Q: What does PBEsol on HSE06 geometries give for an Y–C defect pair (Y_{Al}–C_{N}) in wurtzite AlN (P6_3mc, no. 186) (charge 0, spin 1/2, about C3v symmetry, nucleus: Al with 4 N at 1.89 to 1.95 Å, 7.15 Å from the atom with the most spin)?
A: The quadrupole coupling constant C_Q(²⁷Al) is 3.66 MHz and the Voronoi spin population of the atom is 0.001 electrons.

Task: estimate the PBEsol on HSE06 geometries result for a vacancy–N defect pair (V_{Al}–N_{O}) in θ-Al2O3 (C2/m, no. 12) (charge -2, spin 1, on the Al site with 4 O at a mean 1.77 Å and the O site with 3 Al at a mean 1.83 Å, about Cs symmetry, nucleus: Al with 6 O at 1.84 to 1.96 Å, part of the defect, 3.53 Å from the atom with the most spin).
Answer: quadrupole coupling constant C_Q(²⁷Al) 4.82 MHz and Voronoi spin population of the atom 0.000 electrons